Formula & Symmetry & System & Theory & Volume [A^3/atom] \\
\hline
PbTi2SiO8 & P3m1 & at 3 GPa & PET-OMAD-S (machine-learned potential) & 24 \\